Calculated properties

Within HSE12s, the (110) surface of Zr2Al3 (P4/m) (18.7 Å film) is found to have a WF of 3.59 eV. Within BLYP, a (10-10) film of La6AlSb2 (film thickness ~7 Å, plane indexed on the ordered lattice, Lu replacing the outermost La atoms) is found to have a WF of 2.29 eV. A (100) film of Ti7Nb3 (film thickness ~13 Å, plane indexed on the ordered lattice, Zr replacing the outermost Ti atoms) was studied in r²SCAN, where its WF equals 3.42 eV. A (0 1 0) slab of Sc2WBiO8 (Cmmm, No. 65) (film 6.9 angstroms in thickness) was studied in TASK (remark: doubtful), where its WF equals 5.99 eV. Within PBEsol, a (10-10) slab of Cu2Al (P-3m1, No. 164) (film 3.6 angstroms in thickness) is found to have a WF of 4.03 eV. Within r²SCAN, a (0 0 1) slab of HfNb2Ge (Cmcm, No. 63) (film 4.1 angstroms in thickness) is found to have a WF of 4.10 eV. A (0 0 1) slab of rocksalt YSb (film 12.2 angstroms in thickness) was studied in HSE06, where its WF equals 3.99 eV. The (110) surface of ZrAuIn (F-43m) (20.4 Å film) was studied in optB88-vdW, where its WF equals 4.32 eV. Within rVV10+SOC, a sheet of MnS2 (R-3m) (1 layer) is found to have a WF of 5.86 eV. A (1 0 0) slab of TiMo8 (I4/mmm, No. 139) (film 9.4 angstroms in thickness) was studied in HSE06, where its WF equals 4.06 eV. A (1 0 0) slab of HfRu2Si2 (I4/mmm, No. 139) (film 8.1 angstroms in thickness) was studied in PBEsol, where its WF equals 4.82 eV. Within HSE06, a (1 0 0) slab of La6AgGa (I4/mmm, No. 139) (film 10.6 angstroms in thickness) is found to have a WF of 2.81 eV. Within rVV10, a sheet of CuZnBi (Cmcm, No. 63) (N = 2 layers) (remark: doubtful) is found to have a WF of 4.10 eV. Within BEEF-vdW, a (010) film of LuNi (thickness of about 8 Å, with substitution of the outermost Lu by Sc) is found to have a WF of 3.89 eV. Within PBEsol, a (11-20) slab of Ti4SnPN2 (P-6m2, No. 187) (film 6.2 angstroms in thickness) is found to have a WF of 3.78 eV. Within TM, a (1 0 0) slab of Mn3Fe4 (C2/m, No. 12) (film 8.0 angstroms in thickness) is found to have a WF of 4.12 eV.